Simulation summary

compound  system  theory  remark  infrared intensity per cell for polarization perpendicular to the surface [km/mol]
a-SiO2 terminated by OH at an areal density of 4.1 nm⁻²  band of the rock of CH3 bonded to O (mixed with the O-C stretch of CH3 bonded to O; 5 modes per cell) at the reacting site after the step O-H* + O-Hf(OMe)3* → (O)2Hf(OMe)2* + MeOH (earlier: Hf(OMe)4 monomer binds at O-H and loses OMe as MeOH), cell area 1.5 nm²  r²SCAN+rVV10  not checked against measurements; one small patch, and a learned potential made the glass; the product may have lower forms  35